Computed values

When the aqueous reaction Si(CH3)3(OSi(OH)3) + H2SO4 → Si(CH3)3(OS(O)2(OH)) + Si(OH)4 (undissociated molecules at 1 mol/L in pure water, no explicit solvent) is calculated with r²SCAN-D4/SMD//B3LYP-D4 (remark: checked against only a few measurements), the Gibbs energy of reaction at 25 °C is -3.8 kJ/mol.

We ran r²SCAN-D4/SMD//B3LYP-D4 on the aqueous reaction Si(OH)2(OSiH3)(C(CH3)3) + HF → SiF(OH)2(C(CH3)3) + SiH3(OH) (undissociated solutes at 1 mol L⁻¹ in pure water, no explicit solvent molecules) (remark: checked against only a few measurements; the continuum hydrates HF too weakly) and found that its Gibbs energy of reaction at 25 °C is -37.5 kJ/mol.

When H2O + Si(OH)2(GeH3)2 → Si(OH)3(GeH3) + GeH4 (in water) (undissociated solutes at 1 mol L⁻¹ in pure water, no explicit solvent molecules) is calculated with r²SCAN-D4/SMD//B3LYP-D4 (remark: checked against only a few measurements), the Gibbs energy of reaction at 25 °C is -108.8 kJ/mol.

We ran r²SCAN-D4/SMD//B3LYP-D4 on the reaction Si(CH3)3(NHSi(OH)3) + HF → Si(CH3)3(NH2) + SiF(OH)3 in aqueous solution (undissociated solutes at 1 mol L⁻¹ in pure water, no explicit solvent molecules) (remark: checked against only a few measurements; the continuum hydrates HF too weakly) and found that its Gibbs energy of reaction at 25 °C is -74.5 kJ/mol.

When NH2OH + GeH2(SiH3)2 → GeH2(ONH2)(SiH3) + SiH4 (in water) (undissociated solutes at 1 mol L⁻¹ in pure water, no explicit solvent molecules) is calculated with DLPNO-CCSD(T)/CBS//B3LYP-D4 plus ωB97M-V/SMD solvation (remark: checked against only a few measurements), the Gibbs energy of reaction at 25 °C is 9.0 kJ/mol.

We ran r²SCAN-D4/SMD//B3LYP-D4 on HCl + Si(OH)4 → H2O + SiCl(OH)3 (in water) (undissociated solutes at 1 mol L⁻¹ in pure water, no explicit solvent molecules) (remark: checked against only a few measurements) and found that its Gibbs energy of reaction at 25 °C is 9.4 kJ/mol.

When the aqueous reaction H2O + [PH(O)2(OPH(O)(OH))]⁻ → PH(O)(OH)2 + [PH(O)2(OH)]⁻ (undissociated solutes at 1 mol L⁻¹ in pure water, no explicit solvent molecules) is calculated with PBE0-D3(BJ)/SMD//B3LYP-D4 (remark: checked against only a few measurements), the Gibbs energy of reaction at 25 °C is 1.0 kJ/mol.

We ran r²SCAN-D4/SMD//B3LYP-D4 on the aqueous reaction H2SO4 + Mo(O)2(OH)(OMo(O)2(OH)) → S(O)2(OH)(OMo(O)2(OH)) + Mo(O)2(OH)2 (undissociated molecules at 1 mol/L in pure water, no explicit solvent) (remark: checked against only a few measurements) and found that its Gibbs energy of reaction at 25 °C is 20.6 kJ/mol.

We ran ωB97M-V/SMD//B3LYP-D4 on H2O2 + Si(OH)(SiH3)3 → H2O + Si(OH)(SiH3)2(OSiH3) (in water) (undissociated solutes at 1 mol L⁻¹ in pure water, no explicit solvent molecules) (remark: checked against only a few measurements) and found that its Gibbs energy of reaction at 25 °C is -517.2 kJ/mol and its electronic energy of reaction is -532.8 kJ/mol.

We ran DLPNO-CCSD(T)/CBS//B3LYP-D4 plus ωB97M-V/SMD solvation on HCl + GeF(OH)2(OSiH3) → SiH3(OH) + GeFCl(OH)2 (in water) (undissociated solutes at 1 mol L⁻¹ in pure water, no explicit solvent molecules) (remark: checked against only a few measurements) and found that its Gibbs energy of reaction at 25 °C is -21.5 kJ/mol.

We ran ωB97M-V/C-PCM//B3LYP-D4 on the reaction H3PO4 + Si(OH)2(CH2Cl)(OSiH3) → Si(OH)2(CH2Cl)(OP(O)(OH)2) + SiH3(OH) in aqueous solution (undissociated solutes at 1 mol L⁻¹ in pure water, no explicit solvent molecules) (remark: checked against only a few measurements) and found that its Gibbs energy of reaction at 25 °C is 10.1 kJ/mol.

When the aqueous reaction H2O + Si(OH)3(OGa(OH)2(H2O)) → Si(OH)4 + Ga(OH)3(H2O) (undissociated molecules at 1 mol/L in pure water, no explicit solvent) is calculated with ωB97M-V/SMD//B3LYP-D4 (remark: checked against only a few measurements), the Gibbs energy of reaction at 25 °C is 10.3 kJ/mol and the electronic energy of reaction is 36.3 kJ/mol.

We ran ωB97M-V/SMD//B3LYP-D4 on HF + GeHF2(SiH3) → GeHF3 + SiH4 (in water) (undissociated solutes at 1 mol L⁻¹ in pure water, no explicit solvent molecules) (remark: checked against only a few measurements; the continuum hydrates HF too weakly) and found that its Gibbs energy of reaction at 25 °C is -46.9 kJ/mol and its electronic energy of reaction is -39.6 kJ/mol.

We ran r²SCAN-D4/SMD//B3LYP-D4 on HCl + Zn(OH)(OIn(OH)2(H2O))(H2O)2 → In(OH)3(H2O) + ZnCl(OH)(H2O)2 in aqueous solution (undissociated solutes at 1 mol L⁻¹ in pure water, no explicit solvent molecules) (remark: checked against only a few measurements) and found that its Gibbs energy of reaction at 25 °C is -39.9 kJ/mol.

We ran DLPNO-CCSD(T)/CBS//B3LYP-D4 plus ωB97M-V/SMD solvation on the aqueous reaction HF + GeH(GeH3)3 → GeHF(GeH3)2 + GeH4 (undissociated molecules at 1 mol/L in pure water, no explicit solvent) (remark: checked against only a few measurements; the continuum hydrates HF too weakly) and found that its Gibbs energy of reaction at 25 °C is -6.6 kJ/mol.

We ran LC-ωPBE-D3(BJ)/SMD//B3LYP-D4 on H2O2 + Ge(OH)4 → H2O + Ge(OH)3(OOH) (in water) (undissociated solutes at 1 mol L⁻¹ in pure water, no explicit solvent molecules) (remark: checked against only a few measurements) and found that its Gibbs energy of reaction at 25 °C is 23.5 kJ/mol.

When the aqueous reaction H2O + Si(OH)(PH2)(SiH3)2 → Si(OH)2(PH2)(SiH3) + SiH4 (undissociated molecules at 1 mol/L in pure water, no explicit solvent) is calculated with ωB97M-V/SMD//B3LYP-D4 (remark: checked against only a few measurements), the Gibbs energy of reaction at 25 °C is -107.1 kJ/mol and the electronic energy of reaction is -91.9 kJ/mol.

When the aqueous reaction HCl + Ga(OH)2(PH2)(H2O) → PH3 + GaCl(OH)2(H2O) (undissociated molecules at 1 mol/L in pure water, no explicit solvent) is calculated with DLPNO-CCSD(T)/CBS//B3LYP-D4 plus ωB97M-V/SMD solvation (remark: checked against only a few measurements), the Gibbs energy of reaction at 25 °C is -80.8 kJ/mol.

We ran PBE0-D3(BJ)/SMD//B3LYP-D4 on NH3 + Si(OH)(NH2)2(NHSiH3) → SiH3(NH2) + Si(OH)(NH2)3 (in water) (undissociated solutes at 1 mol L⁻¹ in pure water, no explicit solvent molecules) (remark: checked against only a few measurements) and found that its Gibbs energy of reaction at 25 °C is 11.1 kJ/mol.

We ran ωB97M-V/SMD//B3LYP-D4 on H3PO4 + SiH2(OH)(OSiH3) → P(O)(OH)2(OSiH2OH) + SiH3(OH) (in water) (undissociated solutes at 1 mol L⁻¹ in pure water, no explicit solvent molecules) (remark: checked against only a few measurements) and found that its Gibbs energy of reaction at 25 °C is 10.3 kJ/mol and its electronic energy of reaction is 5.9 kJ/mol.

When CH3C(O)OOH + GeH2(OH)(GeH3) → CH3COOH + GeH(OH)2(GeH3) (in water) (undissociated solutes at 1 mol L⁻¹ in pure water, no explicit solvent molecules) is calculated with PBE0-D3(BJ)/SMD//B3LYP-D4 (remark: checked against only a few measurements), the Gibbs energy of reaction at 25 °C is -374.4 kJ/mol.

When the aq. reaction yielding NH3 + P(O)(OH)2(OIn(OH)2(H2O)) from H3PO4 + In(OH)2(NH2)(H2O) (undissociated solutes at 1 mol L⁻¹ in pure water, no explicit solvent molecules) is calculated with ωB97M-V/C-PCM//B3LYP-D4 (remark: checked against only a few measurements), the Gibbs energy of reaction at 25 °C is -1.9 kJ/mol.

When HF + Si(NH2)3(SiH3) → SiF(NH2)3 + SiH4 (in water) (undissociated solutes at 1 mol L⁻¹ in pure water, no explicit solvent molecules) is calculated with ωB97M-V/C-PCM//B3LYP-D4 (remark: checked against only a few measurements), the Gibbs energy of reaction at 25 °C is -174.7 kJ/mol.

We ran PBE0-D3(BJ)/SMD//B3LYP-D4 on the reaction H2SO4 + SiF(OH)2(OSiH3) → SiF(OH)2(OS(O)2(OH)) + SiH3(OH) in aqueous solution (undissociated solutes at 1 mol L⁻¹ in pure water, no explicit solvent molecules) (remark: checked against only a few measurements) and found that its Gibbs energy of reaction at 25 °C is 29.4 kJ/mol.

When the aqueous reaction H3PO4 + Si(OH)3(NHSiH3) → SiH3(NH2) + Si(OH)3(OP(O)(OH)2) (undissociated molecules at 1 mol/L in pure water, no explicit solvent) is calculated with ωB97M-V/SMD//B3LYP-D4 (remark: checked against only a few measurements), the Gibbs energy of reaction at 25 °C is -30.0 kJ/mol and the electronic energy of reaction is -33.7 kJ/mol.

We ran ωB97M-V/C-PCM//B3LYP-D4 on the aqueous reaction CH3C(O)OOH + SiHF2(GeH3) → CH3COOH + SiHF2(OGeH3) (undissociated molecules at 1 mol/L in pure water, no explicit solvent) (remark: checked against only a few measurements) and found that its Gibbs energy of reaction at 25 °C is -479.6 kJ/mol.

We ran LC-ωPBE-D3(BJ)/SMD//B3LYP-D4 on H2O + GeF3(SiH3) → GeF3(OH) + SiH4 (in water) (undissociated solutes at 1 mol L⁻¹ in pure water, no explicit solvent molecules) (remark: checked against only a few measurements) and found that its Gibbs energy of reaction at 25 °C is 7.6 kJ/mol.

We ran DLPNO-CCSD(T)/CBS//B3LYP-D4 plus ωB97M-V/SMD solvation on the aqueous reaction H2O + Sc(OH)2(OSc(OH)2(H2O))(H2O) → Sc(OH)3(H2O) + Sc(OH)3(H2O) (undissociated molecules at 1 mol/L in pure water, no explicit solvent) (remark: checked against only a few measurements) and found that its Gibbs energy of reaction at 25 °C is 38.1 kJ/mol.

We ran LC-ωPBE-D3(BJ)/SMD//B3LYP-D4 on the aqueous reaction H2O + [B(OH)3(OSiH3)]⁻ → [B(OH)4]⁻ + SiH3(OH) (undissociated solutes at 1 mol L⁻¹ in pure water, no explicit solvent molecules) (remark: checked against only a few measurements) and found that its Gibbs energy of reaction at 25 °C is 6.3 kJ/mol.

We ran ωB97M-V/SMD//B3LYP-D4 on the aqueous reaction SiH(OH)(CH3)(SiH3) + HF → SiF(OH)(CH3)(SiH3) + H2 (undissociated molecules at 1 mol/L in pure water, no explicit solvent) (remark: checked against only a few measurements; the continuum hydrates HF too weakly) and found that its Gibbs energy of reaction at 25 °C is -121.9 kJ/mol and its electronic energy of reaction is -118.5 kJ/mol.

When HF + SiF(OH)2(SiH3) → SiF2(OH)2 + SiH4 (in water) (undissociated solutes at 1 mol L⁻¹ in pure water, no explicit solvent molecules) is calculated with PBE0-D3(BJ)/SMD//B3LYP-D4 (remark: checked against only a few measurements; the continuum hydrates HF too weakly), the Gibbs energy of reaction at 25 °C is -136.9 kJ/mol.

We ran LC-ωPBE-D3(BJ)/SMD//B3LYP-D4 on H2O2 + Si(OH)(AsH2)(SiH3)2 → H2O + Si(OH)(AsH2)(SiH3)(OSiH3) (in water) (undissociated solutes at 1 mol L⁻¹ in pure water, no explicit solvent molecules) (remark: checked against only a few measurements) and found that its Gibbs energy of reaction at 25 °C is -511.7 kJ/mol.